atomic O adsorbed on Mo(110) precovered with 10.7 F per nm², 1.12 nm² cell by rev-vdW-DF2 (remark: the layer has a lower arrangement that the search missed) => net QTAIM charge on the adsorbate -1.00 e, adsorption-induced work function shift Δφ 0.05 eV, upper end of the adsorbate's harmonic vibrational spectrum 562 cm⁻¹
SrCp2 adsorbed on bare Cu(111), coverage 1.14 per nm², intact by r²SCAN+rVV10 => net atoms-in-molecules (Bader) charge on the adsorbate 0.19 e, ΔWF on adsorption -0.26 eV
SiH3(NMe2) adsorbed on bare rutile TiO2(110), coverage 0.87 per nm², intact by r²SCAN+rVV10 (remark: at best metastable, as a reacted form is lower in r2SCAN+rVV10) => net atoms-in-molecules (Bader) charge on the adsorbate 0.13 e, vacuum level shift upon adsorption -0.84 eV
Al(CH3CH(CH2)CH3)3I adsorbed on Al-terminated γ-TiAl(110) by rev-vdW-DF2 => net QTAIM charge on the adsorbate -0.90 e, Δφ on adsorption at 1.83 nm² per adsorbate 0.31 eV, upper end of the adsorbate's harmonic vibrational spectrum 3006 cm⁻¹
Mo/N-terminated β-Mo2N(001) with adsorbed PH by rev-vdW-DF2 (remark: the program warned about an electronic state) => net QTAIM charge on the adsorbate -0.65 e, Δφ on adsorption at 1.08 nm² per adsorbate 0.12 eV, upper end of the adsorbate's harmonic vibrational spectrum 2233 cm⁻¹
dicobalt hexacarbonyl tert-butylacetylene adsorbed on bare Ge(100), with buckled dimers (p(2×2)), coverage 0.78 per nm², intact by r²SCAN+rVV10 (remark: partly dissociated, with a bond stretched by over 18%) => net atoms-in-molecules (Bader) charge on the adsorbate -0.54 e, vacuum level shift upon adsorption 0.04 eV
Hf(OMe)4 adsorbed on bare Cu2O(111), coverage 0.81 per nm², intact by r²SCAN+rVV10 => net atoms-in-molecules (Bader) charge on the adsorbate 0.08 e, vacuum level shift upon adsorption -0.86 eV
SiH3(NMe2) adsorbed on α-cristobalite SiO2(101) with 4.9 F per nm², coverage 0.61 per nm², intact by r²SCAN+rVV10 => net atoms-in-molecules (Bader) charge on the adsorbate 0.03 e, vacuum level shift upon adsorption -0.10 eV
Al(CH3)2 adsorbed on W(110) by rev-vdW-DF2 (remark: some starts fell apart, so it may be short-lived) => net QTAIM charge on the adsorbate 0.31 e, Δφ on adsorption at 1.14 nm² per adsorbate -0.33 eV, upper end of the adsorbate's harmonic vibrational spectrum 3031 cm⁻¹
(1,5-cyclooctadiene)(ethylcyclopentadienyl)iridium adsorbed on Ir(111), with a quarter layer of O in fcc hollows (2×2), coverage 0.98 per nm², intact by r²SCAN+rVV10 => net atoms-in-molecules (Bader) charge on the adsorbate 0.40 e, ΔWF on adsorption -1.95 eV
Al(EtCp)Cl adsorbed on Al-terminated RuAl(100) by rev-vdW-DF2 => net QTAIM charge on the adsorbate 0.12 e, Δφ on adsorption at 1.07 nm² per adsorbate -0.11 eV, upper end of the adsorbate's harmonic vibrational spectrum 3131 cm⁻¹
SiH3SiH2SiH2(ads) on CoSi2(111) with Si termination and a precoverage of 16.1 Si/nm², 1.12 nm² cell by rev-vdW-DF2 => net QTAIM charge on the adsorbate 0.11 e, adsorption-induced work function shift Δφ -0.25 eV, upper end of the adsorbate's harmonic vibrational spectrum 2148 cm⁻¹
HI adsorbed on monolayer MoS2 (freestanding), coverage 0.72 per nm², intact by r²SCAN+rVV10 => net atoms-in-molecules (Bader) charge on the adsorbate 0.00 e, vacuum level shift upon adsorption -0.11 eV
atomic Cl adsorbed on fluorinated bixbyite In2O3(111), with 3.4 bridging F per nm², coverage 0.56 per nm² by r²SCAN+rVV10 (remark: the gap nearly closes, so it's sensitive to the cell and method) => net atoms-in-molecules (Bader) charge on the adsorbate -0.66 e, vacuum level shift upon adsorption 0.16 eV, absolute Hirshfeld spin moment of the adsorbate 0.00 Bohr magnetons
CF3 adsorbed on I-precovered Rh(111) with 4.0 I atoms per nm², 1.01 nm² cell by rev-vdW-DF2 => net QTAIM charge on the adsorbate -0.42 e, adsorption-induced work function shift Δφ 0.37 eV, upper end of the adsorbate's harmonic vibrational spectrum 956 cm⁻¹
RuCp2 adsorbed on hydroxylated bixbyite Y2O3(111), with 3.1 bridging OH per nm², coverage 0.52 per nm², intact by r²SCAN+rVV10 => net atoms-in-molecules (Bader) charge on the adsorbate -0.05 e, vacuum level shift upon adsorption -0.21 eV